Relaxed structures from a DFT study of Ru on In's site in InP (F-43m)

They can include metastable forms and reference structures, such as a clean host or a free molecule. Learned potentials proposed many of the starting structures, and made any amorphous part.

A periodic cell (In107P108Ru, net moment 1 μB), relaxed in HSE06:
216
Lattice="0 0 17.7201 0 17.7203 0 -17.7203 0 0" pbc="T T T"
In -8.86 2.951 0
In -11.839 5.88 0.001
In -14.768 8.858 0.002
In -8.863 8.864 0.001
In -2.95 8.86 0
In -17.714 11.814 0.006
In -11.825 11.826 0.003
In -5.879 11.84 0.001
In -14.792 14.794 0.021
In -8.857 14.769 0.001
In -11.812 17.715 0.006
P -16.381 1.26 1.337
P -1.261 16.386 1.333
P -10.335 1.475 1.477
P -4.419 1.478 1.464
P -13.336 4.382 1.463
P -7.379 4.427 1.475
P -1.478 4.418 1.464
P -16.245 7.379 1.475
P -10.347 7.369 1.47
P -4.426 7.38 1.475
P -13.288 10.333 1.477
P -7.368 10.348 1.47
P -1.474 10.336 1.477
P -16.234 13.279 1.485
P -10.332 13.288 1.477
P -4.381 13.337 1.463
P -13.277 16.234 1.486
P -7.379 16.246 1.475
In -2.883 0.009 2.883
In -11.824 2.945 2.948
In -5.898 2.949 2.948
In -0.007 2.882 2.883
In -14.774 5.891 2.946
In -8.861 5.902 2.949
In -2.948 5.898 2.947
In -5.901 8.862 2.949
In -2.944 11.826 2.947
In -17.699 14.799 2.921
In -5.89 14.775 2.945
In -14.794 17.7 2.924
In -8.857 -0.001 2.952
In -17.718 8.858 2.951
In -11.813 8.853 2.952
In -14.76 11.806 2.96
In -8.851 11.813 2.952
In -11.804 14.76 2.961
P -13.313 1.465 4.407
P -7.377 1.475 4.425
P -1.469 1.47 4.427
P -16.257 4.381 4.383
P -10.343 4.424 4.423
P -4.427 4.428 4.427
P -13.297 7.372 4.423
P -7.383 7.384 4.424
P -1.474 7.377 4.424
P -16.243 10.333 4.432
P -10.334 10.334 4.427
P -4.422 10.344 4.422
P -13.284 13.285 4.435
P -7.371 13.297 4.423
P -1.464 13.316 4.405
P -16.234 16.236 4.441
P -10.332 16.243 4.432
P -4.381 16.258 4.383
In -5.879 -0.001 5.88
In -14.772 2.945 5.895
In -8.862 2.949 5.902
In -2.95 2.951 5.899
In -11.816 5.902 5.904
In -5.906 5.907 5.902
In 0.002 5.88 5.88
In -14.768 8.853 5.907
In -8.858 8.859 5.905
In -2.948 8.862 5.901
In -17.717 11.828 5.893
In -11.809 11.81 5.911
In -5.9 11.817 5.904
In -14.76 14.76 5.914
In -8.851 14.769 5.907
In -2.944 14.773 5.894
In -17.714 17.715 5.906
In -11.826 17.717 5.894
P -16.243 1.475 7.384
P -10.344 1.473 7.376
P -4.425 1.475 7.379
P -13.298 4.423 7.377
P -7.386 4.429 7.378
P -1.474 4.426 7.379
P -16.25 7.369 7.373
P -10.339 7.382 7.38
P -4.428 7.387 7.378
P -13.293 10.334 7.386
P -7.381 10.34 7.38
P -1.471 10.346 7.375
P -16.243 13.289 7.388
P -10.334 13.293 7.386
P -4.422 13.298 7.376
P -13.288 16.243 7.388
P -1.474 16.244 7.384
P -7.368 16.251 7.373
In -14.769 -0.001 8.862
In -8.863 -0.001 8.857
In -2.95 0 8.86
In -11.819 2.948 8.858
In -5.908 2.952 8.854
In 0 2.951 8.86
In -14.771 5.902 8.859
In -8.862 5.906 8.858
In -2.951 5.909 8.854
In -11.815 8.859 8.861
In -5.905 8.863 8.858
In 0.002 8.864 8.857
In -14.768 11.813 8.868
In -8.858 11.815 8.861
In -2.948 11.82 8.858
In -17.718 14.769 8.862
In -11.813 14.769 8.868
In -5.901 14.772 8.859
P -13.296 1.475 10.343
P -7.384 1.476 10.336
P -1.478 1.478 10.338
P -16.246 4.426 10.341
P -10.342 4.429 10.334
P -4.432 4.433 10.33
P -13.296 7.383 10.337
P -7.386 7.387 10.334
P -1.475 7.384 10.336
P -10.339 10.34 10.338
P -4.428 10.343 10.333
P -13.297 13.297 10.348
P -7.383 13.296 10.336
P -1.474 13.296 10.343
P -16.245 16.246 10.341
P -4.425 16.246 10.341
P -16.25 10.348 10.351
P -10.347 16.251 10.351
In -11.839 -0.001 11.84
In -5.902 0.003 11.817
In -0.002 0.003 11.818
In -14.773 2.948 11.824
In -8.866 2.952 11.811
In -2.957 2.957 11.811
In -11.818 5.907 11.814
In -5.909 5.909 11.811
In -0.003 5.902 11.818
In -14.771 8.861 11.818
In -8.862 8.863 11.814
In -2.951 8.866 11.811
In -11.816 11.816 11.819
In -5.906 11.818 11.813
In 0.002 11.84 11.84
In -14.774 14.775 11.83
In -8.861 14.771 11.818
In -2.948 14.774 11.823
P -16.256 1.477 13.304
P -10.341 1.475 13.294
P -4.426 1.483 13.294
P -13.293 4.428 13.292
P -7.39 4.433 13.287
P -1.482 4.424 13.296
P -16.245 7.379 13.294
P -10.342 7.387 13.291
P -4.432 7.39 13.287
P -13.297 10.343 13.296
P -7.386 10.343 13.291
P -1.474 10.342 13.294
P -16.257 13.337 13.339
P -10.343 13.298 13.296
P -4.427 13.294 13.292
P -7.379 16.246 13.293
P -13.336 16.257 13.339
P -1.477 16.257 13.303
In -14.834 0.007 14.838
In -8.86 0 14.769
In -2.937 0.025 14.785
In -0.025 2.934 14.787
In -11.819 2.951 14.769
In -5.91 2.958 14.762
In -14.773 5.897 14.771
In -8.866 5.909 14.769
In -2.957 5.91 14.763
In -11.819 8.862 14.772
In -5.908 8.866 14.769
In 0 8.86 14.769
In -14.772 11.825 14.775
In -8.861 11.819 14.771
In -2.95 11.821 14.77
In -11.824 14.772 14.775
In -5.898 14.773 14.771
In -0.006 14.836 14.839
P -7.383 1.479 16.242
P -16.256 4.418 16.243
P -10.341 4.426 16.245
P -4.426 4.427 16.237
P -13.296 7.377 16.245
P -7.384 7.385 16.244
P -1.478 7.383 16.242
P -16.243 10.336 16.245
P -10.344 10.344 16.247
P -4.425 10.342 16.245
P -7.377 13.296 16.245
P -10.335 16.243 16.245
P -4.419 16.256 16.242
P -1.399 1.395 16.328
P -13.291 1.47 16.251
P -13.311 13.312 16.255
P -1.469 13.293 16.251
P -16.379 16.381 16.461
In -5.903 0.003 17.717
Ru -0.032 0.036 17.682
In -14.834 2.883 17.712
In -2.938 2.937 17.696
In -5.903 5.904 17.717
In -0.002 5.903 17.718
In -2.883 14.836 17.712
